second transition state in the aqueous cleavage of the Si-O bond of SiF-O at a corner of the cage Si4O6, whose other corners bear H (a cluster model of SiO2) by HF, 3 further explicit waters, etchant at 1 mol/L, associative path; at this point: Si-O breaks and H transfer / B3LYP-D4/C-PCM / length of the Si–O bond to the leaving group 2.017 Å / magnitude of the imaginary frequency ν‡ 497 cm^-1
CHC(O)CHC(C)O* + O* → CC(O)CHC(C)O* + OH* step on the (211) surface of Rh / harmonic transition-state theory on rev-vdW-DF2 (remark: this method missed its lab check on barriers) / log10 of the forward rate coefficient in s⁻¹ per surface site at 200 °C, for unit coverages of the reactants 0.8 / log10 of the forward rate coefficient in s⁻¹ per surface site at 300 °C, for unit coverages of the reactants 2.9 / log10 of the forward rate coefficient in s⁻¹ per surface site at 400 °C, for unit coverages of the reactants 4.4 / base-10 logarithm of the per-site reverse rate constant in s⁻¹ at 300 °C and unit coverages -3.1
gas-phase dissociative ionization e⁻ + YCl2(OEt) → YCl2⁺ + OEt + 2 e⁻ / B2GP-PLYP-D3(BJ)//ωB97X-D3(BJ) (remark: not checked against measurements; a structure keeps a stray imaginary mode) / 0 K thermochemical threshold energy 11.68 eV
amorphous SiO2 with 4.1 OH per nm², reaction BuCCH → C6H9* + H* (by C-H scission, opening one of the surface's Si-O bonds; BuCCH = 1-hexyne), 1.45 nm² cell / ωB97M-V//r2SCAN+rVV10 (remark: r2SCAN+rVV10 missed its lab check on barriers; a higher saddle may lie on the way; one patch of a glass that a learned potential made; the slab has a lower form) / barrier height measured from the adsorbed state 2.46 eV / ΔETS (vs. separated reactants) 1.49 eV
Au (Fm-3m), Cu_Au at the ISF on the (111) plane / r2SCAN (VASP) / net atomic charge of Cu from Bader analysis, site nearest the fault plane 0.5 e / distance from Cu on the site closest to the fault plane to its nearest Au neighbor 2.864 Å / Cu off-site displacement (site nearest the fault plane) 0.01 Å / net atomic charge of Cu from Bader analysis, far from the fault 0.5 e / distance from Cu to its nearest Au neighbor in the bulk-like region far from the fault 2.861 Å / Cu off-site displacement (far from the fault plane) 0.00 Å
gas-phase dissociation WOCl4(OMe2)⁺ → WOCl3(OMe2)⁺ + Cl / ωB97M-V//ωB97X-D3(BJ) (remark: not checked against measurements) / dissociation energy at 0 K 0.44 eV
Mo (Im-3m), N migration by the interstitial mechanism, at the highest saddle for diffusion in three dimensions, N next to 4 Mo / DFT-r2SCAN / lower N vibrational frequency ħω normal to the jump path in a rigid host lattice 80 meV / upper local-mode energy ħω_⊥ of nitrogen transverse to the path (frozen host) 80 meV
β-phase Si3N4(0001) with 6.0 NH2 and 6.0 NH per square nanometre and C2H4 adsorbed on it, 0.67 intact molecules per nm² / rev-vdW-DF2//r2SCAN+rVV10 (remark: not checked against measurements) / adsorbate binding energy Eb (more negative = stronger binding) -0.19 eV
Sc-substituted wurtzite GaN (20.8% cation-site substitution), 0 GPa, one Ga38Sc10N48 quasirandom supercell, spatially uniform +P to −P switching through P6_3/mmc / r2SCAN+rVV10 / transition-state cell volume normalized per cation site 22.90 Å³ / axial ratio c/a at the transition state 1.350 / computed VBM–CBM gap (at the transition state) 1.97 eV
a-In-Zn-O (cation ratio In:Zn = 1:1), In atom (neighbours O at 2.09, 2.11, 2.11, 2.19 and 2.19 Å; nearest metal Zn at 3.00 Å; 2.99 Å from the defect) at interstitial H (charge 0; as H on metal; nearest metals Zn at 1.7 Å, Zn at 1.8 Å, In at 3.0 Å, In at 3.1 Å and Zn at 3.2 Å) / HSE06 on r2SCAN geometries (remark: a learned potential made the glass; the structure isn't a minimum in HSE06; this form is never the stable one in HSE06) / s contribution to the local spin moment in the PAW sphere -0.002 electrons / atomic p spin population (PAW sphere) -0.002 electrons / local d spin magnetization in the PAW sphere -0.001 electrons
wurtzite-structure AlN containing 8.33 at.% calcium and 8.33 at.% zirconium relative to total cations, (0001) layer biaxially strained by -2%, one Al40Ca4Zr4N48 quasirandom cell, no configurational averaging / DFT (LDA) (remark: the same calculation in r2SCAN+rVV10 missed its lab check) / εxx^∞ (x ⊥ c) 5.03 / εzz^∞ (z ∥ c) 5.29
low-density amorphous structure of InGaZnO4 at 5.53 grams per cubic centimetre, Ga atom (bonded to 4 O; 2.87 Å from the defect) at interstitial H (charge +1; as a hydroxyl; nearest metals In at 2.5 Å, Zn at 2.6 Å, In at 2.6 Å, Zn at 2.7 Å and Ga at 2.9 Å) / DFT-r2SCAN (remark: such values missed their lab check; a learned potential made the glass; includes a lasting rearrangement of the glass) / NQCC C_Q for Ga-71 -25.0 MHz / asymmetry parameter η of the electric field gradient tensor 0.56
Mo adlayer on the Si-terminated Mo3Si(110) surface, supercell area of 1.35 nm² / r2SCAN+rVV10//rev-vdW-DF2 (remark: not checked against measurements) / adlayer formation energy per adsorbate at 0.7/nm², with bulk Mo as the reference state 1.27 eV / adlayer formation energy per adsorbate at 17.7/nm², with bulk Mo as the reference state 0.40 eV
the gas-phase dissociative electron attachment e⁻ + RhOF2 → RhF2 + O⁻ / ωB97M-V//ωB97X-D3(BJ) (remark: not checked against measurements; unsure, as CCSD(T) disagrees) / 0 K thermochemical threshold energy 1.32 eV
reaction [Ni(H2O)6]²⁺ + C2H2N3⁻ ⇌ [Ni(C2H2N3)(H2O)5]⁺ + H2O in aqueous solution, ligand, in any protonation state: 1,2,4-triazole / ωB97M-V/C-PCM//B3LYP-D4 with no outer waters (remark: the same calculation in ωB97M-V/SMD missed its lab check) / log₁₀ K_bind (25 °C) 13.8
clean α-Al2O3(0001) surface, surface O atom (bonded to 3 Al, and to Nb of the adsorbate; 0.1 Å below the adsorbate-free surface's top heavy atom; O-Al 1.82 to 1.99 Å, O-adsorbate Nb 2.17 Å) beside reacted NbCl5 (split into Cl4Nb (on Al and O) and Cl (on Al)), surface coverage 0.73 nm⁻² / r2SCAN on r2SCAN+rVV10 geometries (remark: other products may be lower) / net Bader charge of the oxygen atom in the ground state -1.54 e / Bader charge of O with the core hole (hole charge included) -0.94 e